1. the gas-phase ion-pair formation e⁻ + MoCl6 → MoCl5⁺ + Cl⁻ + e⁻: r2SCAN-D4//ωB97X-D3(BJ) (remark: not checked against measurements) thermochemical threshold energy at 0 K 7.02 eV
2. a-TiO2 with a surface OH coverage of 4.1 per nm², reaction O-H* + Hf(NMe2)4 → O-Hf(NMe2)3* + HNMe2 (Hf(NMe2)4 = tetrakis(dimethylamido)hafnium), 1.46 nm² cell, gas at 10 Pa: transition-state theory on optB88-vdW//r2SCAN+rVV10 (remark: not checked against measurements; one patch of a glass that a learned potential made) Arrhenius activation energy of desorption of the gaseous product (250 °C) 1.27 eV, log10 of the rate constant of desorption of the gaseous product in s⁻¹ (250 °C) 5.7
3. isolated neutral Co–Sr diatomic system, lowest electronic state found, relative to the separate atoms: scalar-relativistic MP2 (remark: not checked against measurements; far from CCSD(T), as second order isn't enough) interaction energy (1.2 Å apart) 34.40 eV, interaction energy (1.3 Å apart) 18.72 eV, interaction energy (1.4 Å apart) 8.916 eV, interaction energy (1.5 Å apart) 3.958 eV
4. transformation of SiF3(GeH3) plus H2O into SiF3(OH) plus GeH4 under aqueous conditions, undissociated molecules at 1 mol/L in pure water, no explicit solvent: PBE0-D3(BJ)/SMD//B3LYP-D4 (remark: checked against only a few measurements) Gibbs energy of reaction at 25 °C -88.8 kJ/mol
5. Sb 5-atom cluster on α-cristobalite SiO2(101) with 4.9 F per square nanometre, lowest form found, unreacted with the surface: r2SCAN+rVV10 (remark: this method missed its lab check) binding energy per atom against isolated adatoms (positive if bound) 2.06 eV, energy to detach one atom as an isolated adatom 1.50 eV, binding energy per atom against free atoms (positive if bound) 2.22 eV, energy to split into adsorbed clusters of 3 and 2 atoms 2.46 eV
6. otherwise H-covered 3C-SiC(001)-2×1, reaction C2H2(g) → C2H2* (addition to dangling bonds; one C atom bonds to each site) at the two atoms of one dimer (bare Si and bare Si), 1.52 nm² cell: HSE06-D3(BJ)//r2SCAN+rVV10 (remark: not checked against measurements; one of the step's bonds has already formed) adsorption energy before reaction (negative if bound) -1.41 eV
7. In-Ga-Zn oxide (amorphous, 4:1:1 metal atomic ratio), In atom (bonded to 5 O; 3.57 Å from the defect) at an O vacancy holding one H (charge -1; as H on metal; the missing O was bonded to 2 In and 1 Ga; nearest metals In at 1.7 Å, In at 1.8 Å, In at 2.1 Å, In at 3.0 Å and In at 3.6 Å): r²SCAN (remark: not checked against measurements; a learned potential made the glass; it may ionize in a larger cell; metals trap two of the electrons, and in HSE06 such forms are almost never as stable as charge +1; without the cell's charged background, about 0.2 eV higher per unit of positive charge; with the core hole its sign may differ) initial-state In 1s binding-energy shift (relative to its element's mean in the defect-free film) 0.41 eV, initial-state In 1s binding-energy shift (relative to the same atom without the defect) -0.25 eV
8. titanium disilicide in Cmcm, Si monovacancy: PBEsol + transition-state theory with r2SCAN vibrations (remark: the same calculation in r2SCAN missed its lab check on diffusion in compounds) log10 of the defect's own diffusion coefficient in cm²/s at 300 °C (along a) -7.7
9. the reaction CCN* → C2* + N* on Ru/Si-terminated CsCl-type RuSi(110): rev-vdW-DF2 (remark: this method missed its lab check; a much lower path may exist) activation barrier from the adsorbed reactant 2.11 eV
10. conversion of the ring species cyclo[C(CHCH3)CHCH(O)CHCH]* to cyclo[C(CCH3)CHCH(O)CHCH]* with release of H* onto Ru(10-11): harmonic transition-state theory on RPBE//rev-vdW-DF2 log10 of the forward rate constant in s⁻¹ (200 °C) 9.4, log10 of the forward rate constant in s⁻¹ (300 °C) 10.0, log10 of the forward rate constant in s⁻¹ (400 °C) 10.5, log10 of the backward rate constant in s⁻¹ (300 °C, per site at unit coverages) 7.0
11. BH2Cl adsorbed on Rh(111): rev-vdW-DF2 (remark: this method missed its lab check on binding energies; some starts fell apart, so it may be short-lived) harmonic free energy of adsorption at 10 Pa (200 °C) -1.11 eV, harmonic free energy of adsorption at 10 Pa (300 °C) -0.85 eV, harmonic free energy of adsorption at 10 Pa (400 °C) -0.61 eV
12. surface reaction Al(CH3)2Cl2(ads) + Ir(CO)3(ads) → Ir(CH3)(CO)3(ads) + Al(CH3)Cl2(ads) on Al/Ir-terminated IrAl(110): harmonic transition-state theory on RPBE//rev-vdW-DF2 (remark: further bonds break past the saddle) log10 of the forward rate constant in s⁻¹ (200 °C, per site at unit coverages) 1.9, log10 of the forward rate constant in s⁻¹ (300 °C, per site at unit coverages) 3.9, log10 of the forward rate constant in s⁻¹ (400 °C, per site at unit coverages) 5.4, log10 of the backward rate constant in s⁻¹ (300 °C, per site at unit coverages) -4.0